First-principles data

Task: estimate the r²SCAN result for Ga substituting for Al (site 5 of 5) in CoPtNi3Al5 (P4mm) (1 in 20).
Answer: density of states within about 0.4 eV of the Fermi level 0.441 states/eV per atom

Task: estimate the r²SCAN result for the NiRhP(10$\bar{1}$0) surface (P$\bar{6}$2m, hexagonal) (d$_{slab}$ = 5.1 Å).
Answer: surface energy 1.7 J/m2

Task: estimate the HISS result for the AlCoLa$_{2}$O$_{6}$(11$\bar{2}$0) surface (R$\bar{3}$, rhombohedral) (d$_{slab}$ = 10.7 Å) (remark: doubtful: it includes the strain energy of another functional's geometry).
Answer: surface energy 1.6 J/m2

In experiments on undoped SiC (15R, R3m), the band gap is 3.02 eV (0 K).
Q: What does PBEsol give for tungsten on the silicon site (site 4 of 5) in 15R-SiC (R3m, rhombohedral) (substituted fraction x = 1/35)?
A: The calculated widest gap near the Fermi level is 1.440 eV and the calculated gap between filled and empty levels is 0.083 eV.